Relaxed structures from a DFT study of an O vacancy near the interface of HfO2/SiO2 on Si(001) (model 2)

They can include metastable forms and reference structures, such as a clean host or a free molecule. Learned potentials proposed many of the starting structures, and made any amorphous part.

A periodic cell (H8Hf66O259Si244, charge +1, net moment 1 μB), relaxed in HSE06:
577
Lattice="10.8885 10.8885 0 -10.8885 10.8885 0 -0.2638 -0.329 39.0348" pbc="T T T"
O -2.94 7.97 0.209
O 7.935 7.972 0.205
O 2.705 8.058 0.267
O 2.711 18.962 0.295
O -8.217 13.454 0.367
O 2.667 13.452 0.382
Si 1.625 6.883 0.624
Si -1.882 9.165 0.584
Si 9.003 9.161 0.567
Si 1.627 17.785 0.632
Si -1.908 3.434 0.747
Si -4.054 6.862 0.673
Si 6.81 6.879 0.678
Si 3.813 9.175 0.745
Si -3.559 12.504 0.676
Si 7.364 12.517 0.651
Si -1.937 14.318 0.749
Si -7.059 9.182 0.758
Si -9.293 12.296 0.765
Si 1.572 12.31 0.774
Si -7.142 14.598 0.801
Si 3.736 14.596 0.833
Si -0.127 8.018 1.763
Si -0.134 18.909 1.762
Si -2.864 5.232 1.921
Si -5.436 13.408 1.881
Si 5.465 13.401 1.867
Si -2.885 16.125 1.918
Si -0.111 2.518 1.971
Si 8.082 10.751 2.046
Si -0.13 13.42 1.98
Si 2.615 5.304 2.076
Si -5.53 8.014 2.078
Si 5.346 8.03 2.087
Si -8.212 10.716 2.075
Si -2.809 10.748 2.066
Si 2.664 10.715 2.061
Si 2.6 16.195 2.091
Si -1.433 6.626 3.213
Si -1.444 17.517 3.207
Si 1.208 3.932 3.349
Si 1.206 9.334 3.277
Si -6.795 12.085 3.332
Si 4.094 12.08 3.317
Si -4.206 14.806 3.336
Si 6.692 14.799 3.327
Si 1.206 20.223 3.276
Si 4.013 6.622 3.412
Si -4.202 9.414 3.404
Si 6.685 9.428 3.398
Si -1.377 12.028 3.401
Si 9.516 12.024 3.391
Si 1.192 14.827 3.36
Si 4.015 17.509 3.41
Si -2.781 7.991 4.636
Si -8.227 13.456 4.644
Si 2.661 13.454 4.635
Si -2.786 18.885 4.631
Si -0.129 5.303 4.683
Si 2.595 8.004 4.669
Si -0.054 10.671 4.739
Si -2.8 13.438 4.666
Si 8.096 13.435 4.66
Si -5.533 16.137 4.739
Si 5.361 16.132 4.731
Si -0.141 16.199 4.689
Si 2.597 18.893 4.666
Si -0.054 21.56 4.737
Si -5.541 10.741 4.772
Si 5.344 10.748 4.769
Si -1.463 3.918 6.037
Si -4.146 6.633 6.02
Si 1.259 6.639 6.036
Si -9.566 12.073 6.021
Si 1.326 12.073 6.019
Si -1.469 14.809 6.041
Si -4.147 17.528 6.021
Si 1.259 17.531 6.033
Si -1.446 9.329 6.059
Si -6.934 9.355 6.053
Si 3.956 9.356 6.051
Si -4.148 12.102 6.066
Si 6.741 12.105 6.062
Si -6.905 14.794 6.073
Si 3.985 14.793 6.065
Si -1.447 20.219 6.056
Si -0.062 2.549 7.361
Si -2.811 5.28 7.401
Si 2.621 5.288 7.403
Si -5.538 7.983 7.372
Si -0.081 7.981 7.417
Si 5.351 7.986 7.374
Si -8.256 10.723 7.423
Si -2.805 10.716 7.402
Si 2.634 10.723 7.422
Si 8.083 10.718 7.4
Si -0.061 13.438 7.358
Si -5.51 13.453 7.422
Si 5.38 13.455 7.418
Si -2.814 16.172 7.403
Si 2.622 16.176 7.397
Si -0.079 18.874 7.414
Si 1.272 3.914 8.744
Si -4.174 9.336 8.735
Si 6.715 9.339 8.735
Si -6.869 12.075 8.748
Si -1.427 12.089 8.731
Si 4.021 12.077 8.745
Si 9.459 12.09 8.732
Si 1.274 14.802 8.741
Si -1.448 6.624 8.759
Si 3.993 6.643 8.763
Si 1.27 9.353 8.772
Si -4.157 14.826 8.784
Si 6.733 14.826 8.783
Si -1.444 17.515 8.755
Si 3.992 17.53 8.762
Si 1.268 20.244 8.774
Si -2.744 2.589 10.118
Si -0.102 5.257 10.108
Si -2.811 7.984 10.108
Si 2.644 8.011 10.144
Si -5.521 10.699 10.087
Si -0.125 10.694 10.102
Si 5.369 10.704 10.086
Si -8.223 13.453 10.077
Si -2.743 13.477 10.115
Si 2.666 13.454 10.076
Si -0.099 16.147 10.105
Si -5.534 16.179 10.132
Si 5.354 16.178 10.131
Si -2.804 18.876 10.103
Si 2.641 18.898 10.143
Si -0.126 21.587 10.106
Si 1.236 6.625 11.447
Si -9.62 12.085 11.362
Si -4.118 12.063 11.374
Si 1.271 12.08 11.356
Si 6.769 12.065 11.378
Si 1.234 17.514 11.449
Si -4.157 6.639 11.488
Si -1.485 9.341 11.498
Si -6.865 9.378 11.498
Si 4.028 9.382 11.495
Si -6.87 14.788 11.475
Si 4.018 14.791 11.477
Si -4.147 17.53 11.478
Si -1.485 20.233 11.499
Si -1.409 3.944 11.557
Si -1.407 14.833 11.552
Si -5.432 13.387 12.748
Si 0.033 2.529 12.815
Si 2.61 5.275 12.777
Si -0.138 7.948 12.845
Si 5.446 8.046 12.844
Si -2.847 10.747 12.827
Si -8.298 10.779 12.75
Si 2.592 10.779 12.75
Si 8.042 10.751 12.831
Si 0.031 13.41 12.804
Si 5.452 13.39 12.751
Si 2.607 16.165 12.781
Si -0.142 18.838 12.847
Si -2.836 5.299 12.915
Si -5.464 8.034 12.857
Si -2.833 16.188 12.91
Si 4.035 6.63 14.047
Si -1.387 1.186 14.106
Si 1.271 9.362 14.077
Si -6.908 12.142 14.07
Si -1.386 12.072 14.1
Si 3.977 12.145 14.073
Si 4.009 17.516 14.082
Si 1.267 20.253 14.078
Si 1.391 3.861 14.238
Si -4.145 14.702 14.221
Si 1.384 14.741 14.224
Si 6.737 14.704 14.227
Si -1.533 6.692 14.337
Si -4.216 9.478 14.297
Si 6.677 9.488 14.307
Si -1.542 17.585 14.338
Si 2.845 8.17 15.316
Si -5.911 15.797 15.287
Si 4.968 15.788 15.299
Si -0.344 4.941 15.379
Si -8.073 8.178 15.352
Si -0.226 10.541 15.42
Si -7.47 14.01 15.402
Si 3.401 14.006 15.407
Si -0.348 15.828 15.359
Si -0.227 21.431 15.425
Si -2.499 2.663 15.532
Si -5.998 10.539 15.512
Si 4.889 10.549 15.52
Si -2.495 13.55 15.528
Si -2.592 8.464 15.668
Si 8.293 8.47 15.685
O -1.456 3.864 15.89
O -7.007 9.303 15.884
O 3.887 9.302 15.876
O -1.454 14.751 15.889
O -1.353 9.479 15.991
O -1.344 20.361 16
O 2.163 7.404 16.575
H -10.464 11.176 16.603
H 0.42 11.174 16.603
O 2.096 18.372 16.637
H 5.277 5.268 16.702
O 0.387 5.379 16.749
H 5.271 16.138 16.716
O 0.412 16.272 16.708
O -2.815 12.787 16.936
O 8.074 12.792 16.942
O -5.789 11.279 16.962
O 5.071 11.291 16.973
O -7.036 13.604 16.965
O 3.807 13.601 16.977
O -3.292 8.32 17.171
O 7.59 8.335 17.183
Si 1.206 6.512 17.485
Si 1.188 17.386 17.509
Si -6.204 12.561 17.873
Si 4.663 12.576 17.885
O 0.093 7.517 18.102
O 0.046 18.28 18.219
Si -3.244 12.343 18.431
Si 7.622 12.356 18.433
O -3.234 10.7 18.509
O 7.602 10.72 18.516
O 2.126 16.516 18.511
O 2.099 5.673 18.55
Si -3.294 9.096 18.592
Si 7.591 9.109 18.61
O -4.776 12.918 18.599
O 6.097 12.955 18.584
O -6.918 7.348 19.044
O 3.919 7.425 19.07
O -7.287 12.349 19.09
O 3.609 12.384 19.133
O -6.805 9.904 19.351
O 4.126 9.952 19.382
Si -0.477 7.928 19.533
O -2.036 8.49 19.474
O -4.562 8.579 19.492
O 6.326 8.567 19.501
O -2.211 12.913 19.547
O -2.008 19.477 19.462
O -2.241 2.046 19.559
Si -0.532 18.81 19.61
Si 3.074 6.197 19.708
Si 3.083 17.036 19.683
Si -6.144 8.52 19.829
Si 4.754 8.553 19.86
O 4.176 5.165 20.245
Si -7.245 11.198 20.187
Si 3.652 11.225 20.224
O 0.577 8.83 20.288
O 4.129 15.976 20.266
O 0.564 19.704 20.322
O -0.814 6.58 20.408
O -4.17 5.822 20.645
O -0.402 14.686 20.572
O -0.9 17.504 20.567
O -0.371 3.73 20.676
Si -1.208 2.33 20.805
Si -1.219 13.281 20.807
O -4.103 16.704 20.775
O -0.141 1.066 20.907
O 2.053 6.603 20.924
O 2.035 17.475 20.872
O -8.627 10.785 20.975
O 2.256 10.799 20.975
O -0.126 12.05 21.018
Si 5.419 15.978 21.244
Si -5.471 16.014 21.277
Hf -2.651 6.851 21.375
O -6.656 8.356 21.377
O 4.255 8.389 21.416
O -6.243 11.56 21.381
O 4.641 11.559 21.441
Hf 1.982 8.526 21.703
O 5.632 14.439 21.658
O -5.303 14.469 21.676
Hf -2.615 17.619 21.676
Hf 1.99 19.398 21.693
Hf 0.163 5.292 21.83
O 7.035 10.485 21.84
O -3.84 10.551 21.814
Hf 0.26 16.13 21.807
Si -9.875 11.43 21.894
Si 1.042 11.446 21.945
O -2.013 2.304 22.223
O -2.093 13.331 22.182
O -1.803 8.732 22.266
O -1.776 19.573 22.345
O -1.77 5.634 22.532
O -4.09 7.962 22.506
Si -5.217 11.122 22.507
Si 5.683 11.098 22.543
O 6.819 7.938 22.636
Si -3.243 9.348 22.722
O -10.167 10.037 22.724
O 0.706 10.021 22.699
O -5.791 5.728 22.763
O 5.062 5.759 22.793
Si 7.68 9.329 22.778
O -1.686 16.341 22.774
O 1.539 1.672 22.881
O 0.577 7.354 22.954
O 1.675 12.48 22.971
O 0.609 18.241 22.962
O 0.006 14.626 23.08
O 2.048 15.912 23.097
O 1.995 5.025 23.179
O -0.132 3.953 23.303
O -7.954 8.181 23.493
O 2.903 8.192 23.514
O -4.909 12.388 23.485
O 6.031 12.368 23.499
Hf -5.948 7.746 23.555
Hf 4.909 7.755 23.621
O -5.583 9.947 23.581
Hf 5.42 14.448 23.587
Hf -5.497 14.484 23.608
O 5.309 9.963 23.668
Hf -1.766 14.236 23.908
Hf -1.807 3.167 23.976
Hf -0.511 8.822 23.964
Hf -0.41 19.72 24.038
Hf 1.619 14.102 24.15
Hf 1.547 3.203 24.157
O -2.961 9.895 24.227
O -3.684 14.897 24.249
O -3.659 3.947 24.254
O 7.949 9.92 24.263
O -7.256 13.802 24.308
O 3.692 13.824 24.352
Hf 2.017 17.44 24.441
Hf 1.969 6.566 24.475
O -1.911 7.645 24.932
O -1.852 18.567 24.946
O 3.826 6.629 25.196
O -4.718 7.591 25.197
O -0.135 13.32 25.222
O 3.867 17.456 25.153
O -0.168 2.339 25.251
O 6.165 7.568 25.27
Hf 6.614 11.278 25.3
Hf -4.235 11.359 25.257
O -2.621 12.786 25.269
O -0.046 10.258 25.364
O 8.24 12.699 25.369
O 0.734 16.075 25.357
O 0.046 21.092 25.509
O 0.734 5.308 25.591
O 0.648 7.859 25.556
O 0.73 18.687 25.593
O -5.657 15.355 25.816
O -1.744 4.431 25.891
O 5.271 15.339 25.91
O -1.766 15.395 25.911
O -5.078 12.948 26.131
O 5.79 12.916 26.092
Hf -0.83 17.214 26.1
O 1.966 3.255 26.186
Hf -0.937 6.333 26.166
O 2.04 14.14 26.191
Hf -3.274 8.64 26.29
Hf -1.08 11.76 26.308
Hf -1.08 0.788 26.399
Hf -3.703 3.607 26.372
Hf 7.64 8.555 26.356
O -5.226 10.142 26.421
Hf -6.974 13.739 26.379
Hf -3.714 14.557 26.368
O 5.617 10.128 26.51
Hf 3.962 13.749 26.467
O -2.698 10.583 26.586
Hf -5.632 6.407 26.69
O 8.197 10.48 26.659
Hf 5.221 6.385 26.752
Hf 1.111 9.388 27.002
Hf 0.162 3.698 27.099
Hf 0.264 14.582 27.063
O -7.749 8.855 27.189
Hf -9.649 9.431 27.212
O 3.024 9.018 27.271
O -7.515 11.985 27.288
O -3.863 5.365 27.396
O -1.779 7.757 27.43
O 3.426 12.006 27.413
O -4.029 16.177 27.514
O -1.804 18.447 27.451
O -4.487 7.876 27.723
O -1.084 13.21 27.732
O -1.147 2.263 27.795
O 6.425 7.848 27.81
O -0.093 16.437 27.847
O 0.146 10.952 27.865
O -0.485 5.494 27.999
O -10.76 10.968 27.98
Hf -6.378 10.209 28.142
O 3.866 6.379 28.23
Hf 4.525 10.299 28.244
O -6.992 14.574 28.246
O 3.966 17.196 28.242
O -3.611 13.746 28.272
O 7.179 13.76 28.259
O 0.777 7.991 28.374
O 3.908 14.526 28.38
O 0.832 18.862 28.49
O 1.074 2.833 28.677
O 1.149 13.71 28.665
O -4.371 10.249 29.037
O 6.504 10.278 29.126
Hf -7.908 12.966 29.145
O -8.473 9.978 29.2
Hf -3.561 4.715 29.325
Hf -0.929 7.234 29.308
Hf -8.074 7.776 29.279
Hf 2.719 7.905 29.268
Hf 2.974 12.92 29.254
Hf -0.852 17.91 29.265
O -6.265 11.821 29.448
O 2.503 10.076 29.46
Hf -0.297 12.297 29.511
Hf -3.662 15.439 29.498
Hf -0.274 1.423 29.596
O -6.302 8.656 29.584
O 4.554 8.666 29.606
O 4.708 11.924 29.575
Hf -4.256 12.242 29.565
Hf -4.307 8.229 29.748
Hf 6.702 12.327 29.743
O -1.87 16.208 29.708
Hf 6.486 8.256 29.82
O -2.235 11.804 29.756
Hf 4.201 4.971 29.948
O 6.037 6.135 29.953
O -4.832 6.203 29.963
Hf 4.284 15.877 29.979
O -2.195 8.6 30.086
O 8.673 11.724 30.071
O -2.215 19.26 30.087
O -5.221 14.212 30.203
O -2.061 3.966 30.255
O 5.896 14.455 30.293
O 2.813 6.236 30.527
O -9.135 12.149 30.516
O 2.736 16.956 30.494
O 1.639 12.181 30.593
O 3.004 3.438 30.735
O -0.364 10.591 30.832
O -0.159 21.327 30.759
O -0.261 6.178 30.888
O 1.456 8.227 30.974
O 3.232 14.17 30.994
O -0.121 17.285 31.023
O 1.916 19.123 31.136
Hf -9.034 10.202 31.21
O -0.292 13.676 31.157
Hf 8.84 10.104 31.273
Hf 1.608 10.198 31.276
Hf -2.341 10.415 31.304
O -0.112 2.592 31.389
O -3.039 14.726 31.367
O -3.986 12.077 31.535
O -4.042 9.184 31.642
O 6.881 9.345 31.648
Hf -1.115 15.531 31.585
Hf -0.877 4.471 31.71
O 6.616 12.45 31.682
Hf 1.763 2.661 32.132
O 4.959 4.912 32.088
O -7.301 10.334 32.102
O 4.9 15.925 32.104
Hf 1.584 6.557 32.212
Hf 1.547 13.575 32.151
Hf 5.292 13.771 32.266
Hf -4.806 13.873 32.258
Hf 1.584 17.422 32.279
O 3.163 9.874 32.442
O 1.089 4.551 32.49
O 0.922 15.439 32.495
O 5.426 7.583 32.565
O -5.679 7.693 32.797
O 3.947 12.373 32.807
O -6.483 12.725 32.767
O -9.54 11.536 32.955
O 1.133 11.619 33.007
Si 4.775 6.177 33.12
Si -4.684 8.914 33.123
Si 6.227 8.898 33.083
O -2.021 4.943 33.209
Si -6.174 6.207 33.24
O 9.012 10.312 33.232
O 3.21 6.45 33.325
O -2.004 10.39 33.264
Si -6.611 11.177 33.274
O -1.806 16.196 33.288
Si 3.943 10.853 33.432
O 3.143 17.197 33.493
O 0.393 7.362 33.55
O 0.524 18.447 33.594
O 5.361 10.12 33.719
O -5.311 10.301 33.692
O 7.409 8.531 34.13
O 5.96 14.156 34.056
O -4.447 14.278 34.134
O -3.51 8.503 34.163
O 1.687 2.55 34.441
O 5.632 5.88 34.447
O -5.212 5.837 34.479
Si -9.087 11.741 34.495
O 1.606 13.472 34.497
Si -2.341 9.556 34.62
Si 8.598 9.557 34.614
O -7.57 11.246 34.621
Si 1.599 11.772 34.553
Si -1.756 4.867 34.798
O 3.039 11.087 34.789
Si -1.636 15.995 34.868
O -0.65 3.673 34.984
Si -4.689 4.445 35.12
Si -0.14 7.461 35.056
O -0.688 14.674 35.071
Si 0.021 18.498 35.11
O -1.03 8.799 35.201
Si -4.54 15.504 35.162
O -0.973 19.768 35.269
O -1.115 6.209 35.408
O -0.875 17.227 35.547
Si 0.837 3.478 35.559
O -3.129 4.527 35.552
Si 0.802 14.44 35.621
O -3.037 15.843 35.643
O -10.018 11.211 35.684
O 0.593 11.303 35.703
O 1.608 4.841 35.794
O 7.94 10.434 35.816
O 1.635 15.775 35.83
O -2.935 10.43 35.857
O 1.142 7.4 36.074
O 1.317 18.418 36.109
O -5.465 15.231 36.449
O 5.335 15.151 36.46
Si 1.856 6.119 36.774
Si 1.911 17.066 36.792
O 0.783 2.591 36.896
Si 0.299 1.048 37.035
O 3.471 6.193 36.957
O 0.716 13.55 36.96
O 3.521 17.108 36.997
O -1.297 1.025 37.105
Si 0.169 12.029 37.098
O -1.423 12.016 37.245
Si 8.375 10.861 37.312
Si -2.568 10.871 37.361
Si 4.639 5.215 37.551
Si 4.651 16.086 37.574
O 7.159 11.585 38.121
O 1.1 5.857 38.193
O -1.919 9.635 38.204
O 8.972 9.618 38.181
O -3.825 11.532 38.162
O 1.113 16.793 38.188
H -1.797 3.482 38.393
O -5.099 6.025 38.367
O 5.716 6.081 38.387
O -9.986 11.282 38.368
O 0.84 11.328 38.376
H -1.829 14.396 38.405
O 3.941 4.104 38.468
O 3.926 15.025 38.522
H -6.707 9.447 38.577
H 4.173 9.438 38.568
